DFT results

1. amorphous InZnO_x (In/Zn = 1/2), Zn atom (bonded to 4 O at 1.93 to 2.13 Å), pristine, quenched model 5: DFT (r2SCAN) (remark: such values missed their lab check; a learned potential made the glass) ⁶⁷Zn quadrupolar coupling constant C_Q 24.8 MHz, EFG asymmetry parameter η 0.15
2. amorphous In-Zn oxide (In:Zn = 1:5), Zn atom (bonded to 5 O; 3.98 Å from the defect) at an O vacancy holding one H (charge +1; as H on metal; the missing O was bonded to 4 Zn; nearest metals Zn at 1.9 Å, Zn at 1.9 Å, Zn at 2.1 Å, Zn at 2.6 Å and Zn at 3.2 Å): DFT (r2SCAN) (remark: such values missed their lab check; a learned potential made the glass) ⁶⁷Zn quadrupolar coupling constant C_Q 21.7 MHz, EFG asymmetry parameter η 0.84
3. amorphous InGaZnO_x (In/Ga/Zn molar ratio 1/3/6), Zn atom (bonded to 4 O at 1.94 to 2.06 Å), pristine, quenched model 6: HSE06 on r2SCAN geometries (remark: such values missed their lab check; a learned potential made the glass) ⁶⁷Zn quadrupolar coupling constant C_Q 26.8 MHz
4. amorphous InZnO_x (In/Zn = 2/1), Zn atom (bonded to 4 O; to 5 O without the defect; 2.23 Å from the defect) at an O vacancy with one H 4.4 Å away (charge -1; as H on metal; the missing O was bonded to 2 In and 2 Zn; the metals nearest to the vacant site are In at 1.8 Å, In at 2.0 Å, Zn at 2.2 Å, Zn at 3.2 Å and In at 3.5 Å): LAK on r2SCAN geometries (remark: such values missed their lab check; a learned potential made the glass; the structure isn't a minimum in HSE06; it may ionize in a larger cell; metals trap two of the electrons, and in HSE06 such forms are almost never as stable as charge +1) ⁶⁷Zn quadrupolar coupling constant C_Q 48.5 MHz
5. amorphous InGaZnO_x (In/Ga/Zn molar ratio 5/1/6), Zn atom (with a share of the trapped electrons; neighbours O at 1.96, 2.04 and 2.07 Å; nearest metal Zn at 2.36 Å; 3.18 Å from the defect) at interstitial H (charge -1; as a hydroxyl; nearest metals Zn at 2.3 Å, In at 2.5 Å, Ga at 2.8 Å, In at 3.0 Å and Zn at 3.2 Å): LAK on r2SCAN geometries (remark: such values missed their lab check; a learned potential made the glass; it may ionize in a larger cell; metals trap two of the electrons, and in HSE06 such forms are almost never as stable as charge +1; includes a lasting rearrangement of the glass) ⁶⁷Zn quadrupolar coupling constant C_Q -20.4 MHz, EFG asymmetry parameter η 0.52
6. amorphous GaZnO_x (Ga/Zn = 2/1), Zn atom (bonded to 3 O at 1.86 to 1.93 Å), pristine, quenched model 8: DFT (r2SCAN) (remark: such values missed their lab check; a learned potential made the glass) ⁶⁷Zn quadrupolar coupling constant C_Q 49.8 MHz, EFG asymmetry parameter η 0.48
7. amorphous GaZnO_x (Ga/Zn = 1/2), Zn atom (bonded to 4 O; to 3 O without the defect; 2.75 Å from the defect) at interstitial H (charge +1; as a hydroxyl; nearest metals Zn at 2.3 Å, Zn at 2.4 Å, Ga at 2.5 Å, Zn at 2.8 Å and Zn at 3.0 Å): HSE06 on r2SCAN geometries (remark: such values missed their lab check; a learned potential made the glass) ⁶⁷Zn quadrupolar coupling constant C_Q 40.9 MHz
8. amorphous InGaZnO4 with a low mass density of 4.75 g cm⁻³, Zn atom (with a share of the trapped electrons; neighbours O at 1.97, 2.06 and 2.10 Å; nearest metal Ga at 2.45 Å; 2.72 Å from the defect) at interstitial H (charge -1; as a hydroxyl; nearest metals Zn at 2.6 Å, Zn at 2.7 Å, In at 3.0 Å, Ga at 3.5 Å and In at 3.8 Å): LAK on r2SCAN geometries (remark: such values missed their lab check; a learned potential made the glass; the structure isn't a minimum in HSE06; metals trap two of the electrons, and in HSE06 such forms are almost never as stable as charge +1; includes a lasting rearrangement of the glass) ⁶⁷Zn quadrupolar coupling constant C_Q 24.6 MHz, EFG asymmetry parameter η 0.72
9. amorphous InZnO_x (In/Zn = 1/3), Zn atom (neighbours O at 1.95, 1.95, 2.01 and 2.04 Å; nearest metal Zn at 2.78 Å; 2.17 Å from the defect) at interstitial H (charge +1; as a hydroxyl; nearest metals Zn at 2.2 Å, Zn at 2.3 Å, Zn at 2.5 Å, Zn at 2.7 Å and Zn at 2.7 Å): LAK on r2SCAN geometries (remark: such values missed their lab check; a learned potential made the glass; the sign means little, as η is near 1) ⁶⁷Zn quadrupolar coupling constant C_Q 10.8 MHz, EFG asymmetry parameter η 0.96
10. amorphous Ga-Zn oxide (Ga:Zn = 1:5), Zn atom (bonded to 4 O; 3.73 Å from the defect) at an O vacancy holding one H (charge -1; as H on metal; the missing O was bonded to 4 Zn; nearest metals Zn at 1.6 Å, Zn at 1.7 Å, Zn at 1.7 Å, Zn at 2.2 Å and Zn at 3.5 Å): DFT (r2SCAN) (remark: such values missed their lab check; a learned potential made the glass; metals trap two of the electrons, and in HSE06 such forms are almost never as stable as charge +1) ⁶⁷Zn quadrupolar coupling constant C_Q 17.0 MHz, EFG asymmetry parameter η 0.80
11. amorphous InGaZnO_x (In/Ga/Zn molar ratio 1/4/1), Zn atom (bonded to 3 O and 1 H; to 4 O without the defect; 1.84 Å from the defect) at an O vacancy holding one H (charge +1; as H on metal; the missing O was bonded to 1 In, 1 Ga and 1 Zn; nearest metals Ga at 2.1 Å, Zn at 2.1 Å, In at 2.7 Å, Ga at 2.7 Å and Zn at 3.1 Å): DFT (r2SCAN) (remark: such values missed their lab check; a learned potential made the glass) ⁶⁷Zn quadrupolar coupling constant C_Q 26.9 MHz, EFG asymmetry parameter η 0.52
12. amorphous GaZnO_x (Ga/Zn = 1/1), Zn atom (bonded to 4 O; 3.24 Å from the defect) at an O vacancy holding one H (charge -1; as H on metal; the missing O was bonded to 2 Ga and 2 Zn; nearest metals Ga at 1.1 Å, Ga at 1.7 Å, Zn at 2.3 Å, Zn at 2.4 Å and Zn at 3.5 Å): LAK on r2SCAN geometries (remark: such values missed their lab check; a learned potential made the glass; metals trap two of the electrons) ⁶⁷Zn quadrupolar coupling constant C_Q 37.5 MHz
13. amorphous InGaZnO_x (In/Ga/Zn molar ratio 10/1/1), Zn atom (bonded to 5 O; to 4 O without the defect; 3.84 Å from the defect) at interstitial H (charge -1; as a hydroxyl; nearest metals In at 2.5 Å, In at 2.6 Å, In at 2.7 Å, In at 2.7 Å and In at 3.0 Å): HSE06 on r2SCAN geometries (remark: such values missed their lab check; a learned potential made the glass; it may ionize in a larger cell; metals trap two of the electrons, and in HSE06 such forms are almost never as stable as charge +1; includes a lasting rearrangement of the glass) ⁶⁷Zn quadrupolar coupling constant C_Q -9.9 MHz
14. amorphous InGaZnO_x (In/Ga/Zn molar ratio 2/1/3), Zn atom (bonded to 4 O; 2.47 Å from the defect) at an O vacancy (charge 0; the missing O was bonded to 2 In and 2 Zn; nearest metals In at 1.6 Å, Zn at 1.8 Å, In at 2.3 Å, Zn at 2.5 Å and Zn at 3.4 Å): DFT (r2SCAN) (remark: such values missed their lab check; a learned potential made the glass) ⁶⁷Zn quadrupolar coupling constant C_Q 29.8 MHz, EFG asymmetry parameter η 0.25
15. amorphous InGaZnO_x (In/Ga/Zn molar ratio 1/3/2), Zn atom (bonded to 4 O; 3.67 Å from the defect) at interstitial H (charge -1; as H on metal; nearest metals Zn at 1.7 Å, Zn at 1.7 Å, Ga at 2.6 Å, Ga at 3.0 Å and Zn at 3.6 Å): DFT (r2SCAN) (remark: such values missed their lab check; a learned potential made the glass; usually not the lowest form at this charge) ⁶⁷Zn quadrupolar coupling constant C_Q 24.7 MHz, EFG asymmetry parameter η 0.36
16. amorphous In-Ga-Zn oxide (In:Ga:Zn = 5:1:3), Zn atom (bonded to 5 O; to 4 O without the defect; 2.87 Å from the defect) at an O vacancy with one H 3.8 Å away (charge -1; as H on metal; the missing O was bonded to 1 Ga and 2 Zn; the metals nearest to the vacant site are In at 1.6 Å, In at 1.8 Å, Zn at 1.9 Å, Zn at 3.5 Å and In at 3.6 Å): HSE06 on r2SCAN geometries (remark: such values missed their lab check; a learned potential made the glass; it may ionize in a larger cell; metals trap two of the electrons, and in HSE06 such forms are almost never as stable as charge +1) ⁶⁷Zn quadrupolar coupling constant C_Q 17.6 MHz